Computed values

When monoclinic VHf$_2$SeS$_5$ (space group Cm) is calculated with r2SCAN (remark: doubtful: it includes the strain energy of another functional's geometry), the energy of mixing ΔE$_{mix}$ (reference states: VHf$_2$Se$_6$ and VHf$_2$S$_6$, both in space group P$\bar{3}$1m) is -2.298 meV per atom.